Simulation summary

TaN(001)/a-HfO2/TaN(001) stack with 4.8 extra O atoms per nm², O atom (bonded to 3 Hf at 2.09 to 2.15 Å; 4.3 Å into the amorphous HfO2 from the electrode's outer plane) in a stack by PBEsol ΔSCF on r²SCAN geometries (remark: atoms' shifts narrowly missed their lab check; one small model of the interface; the stack has a lower, rebuilt form; the oxide's binding energies are probably too high) => O 1s core-level binding energy referenced to E_F and calibrated against one experimental peak 530.86 eV
reaction of the OH⁻ ion with Ge(SiH3)2F-H (a cluster model of SiGe) in water that breaks the Ge-H bond, 3 further explicit waters, etchant at 1 mol/L, associative path by ωB97M-V/SMD//B3LYP-D4 (remark: this method missed its lab check) => relative Gibbs energy of the pre-reactive complex (25 °C, separated reactants as zero) 30.3 kJ mol⁻¹, free energy ΔG of the reaction intermediate referenced to infinitely separated reactants (adduct, 25 °C) -10.6 kJ mol⁻¹, free energy of the second transition state (Ge–H bond breaking with 2 hydrogen transfers) with respect to the isolated reactants at 25 °C 93.0 kJ mol⁻¹, Gibbs free energy of the product complex relative to the separated reactants at 25 °C -22.7 kJ mol⁻¹
Fd-3m Si_(1−x)In_x with x = 1.56% (7.7×10²⁰ substitutional In atoms per cm³), periodic array of neutral dopants, at the undoped r2SCAN lattice, no spin-orbit coupling by DFT-r2SCAN (remark: the same calculation in HSE06 missed its lab check) => calculated carrier-induced bandgap shift at matched hole density (undoped host, uniform neutralising background) 0.016 eV, m*_h,opt of the undoped host at matched carrier density with jellium compensation 0.366 m₀, unscreened plasmon energy of the undoped host at matched hole density in a homogeneous neutralizing background 1.71 eV
Al0.75Sc0.25N (wurtzite), La content 8.33% of cation sites, stress-free, one quasi-random Al32Sc12La4N48 cell by DFT-r2SCAN (remark: the same calculation in r2SCAN+rVV10 missed its lab check) => ε_∞ perpendicular to c 5.26, ε_∞ parallel to c 5.39
O-site vacancy in amorphous quaternary In–Ga–Zn–O, In:Ga:Zn = 3:1:1, 168-atom sample no. 5, Fermi level at the conduction band minimum, against ½O2 by HISS (remark: a learned potential made the glass; not checked against measurements) => lowest defect formation energy over all sites, charge state +2 3.31 eV, lowest defect formation energy over all sites, charge state 0 2.73 eV
tetragonal (P42/nmc) HfO2 with Lu on 3.12% of the cation sites and Ta on 3.12% of the cation sites, stress-free, one quasi-random Hf30LuTaO64 cell by DFT-HSE06 (remark: not checked against measurements; the tetragonal cell is distorted, and is tetragonal only on average; the cell is held, and may deform if free) => ε_∞ (mean) 4.43
loss of the CH3CH(CH2)CH3 ligand from Al(CH3CH(CH2)CH3)F2* to form AlF2* and CH3CH(CH2)CH3* on the Al-terminated (110) surface of Al3Ta by RPBE//rev-vdW-DF2 (remark: this method puts whole depositions too far uphill) => surface reaction energy ΔE, each adsorbate in its own cell 0.70 eV
isolated C⁰–V⁰ atom pair, lowest electronic state found, relative to the separate atoms by scalar-relativistic MP2 (remark: not checked against measurements) => E_int at R = 0.1 Å 10054.0 eV, E_int at R = 0.125 Å 7047.9 eV, E_int at R = 0.15 Å 5183.2 eV, E_int at R = 0.2 Å 3029.4 eV, E_int at R = 0.25 Å 1887.1 eV, E_int at R = 0.3 Å 1240.2 eV
NH2 adsorbed on the (111) face of rhodium already covered with 1.9 cyclopentadienyl ligands per square nanometer, 1.57 nm² cell by optB88-vdW//rev-vdW-DF2 (remark: the same calculation in rev-vdW-DF2 missed its lab check on clean surfaces; the clean surface's cell may differ in width) => adsorption energy difference from the bare surface (positive if weaker) 0.15 eV
an isolated pair of neutral Zn and Se atoms, lowest electronic state found, the interaction energy over the bare nuclei's repulsion by scalar-relativistic r²SCAN (remark: not checked against measurements) => screening function at an interatomic distance of 1.2 Å 0.00318, screening function at an interatomic distance of 1.3 Å 0.00213, screening function at an interatomic distance of 1.4 Å 0.00139, screening function at an interatomic distance of 1.5 Å 0.000856, screening function at an interatomic distance of 1.6 Å 0.000476, screening function at an interatomic distance of 1.8 Å 3e-05
polar dissociation of an isolated Ta(OH)4 molecule to Ta(OH)3⁺ and OH⁻ by electron impact by r²SCAN-D4//ωB97X-D3(BJ) (remark: not checked against measurements) => thermodynamic threshold (T = 0 K) 9.10 eV
HF2⁻ attack on the germanium model cluster Ge(GeH3)2(OH)-H in water with cleavage of the Ge–H bond, 3 further explicit waters, etchant at 1 mol/L, an alternative to the lowest path found, direct path with no adduct by LC-ωPBE-D3(BJ)/SMD//B3LYP-D4 (remark: this method missed its lab check; ωB97M-V's barriers for Ge and SiGe are far above those from measured etch rates) => ΔG‡ at 25 °C (maximum rise in G from the reactants or any prior minimum) 129.6 kJ mol⁻¹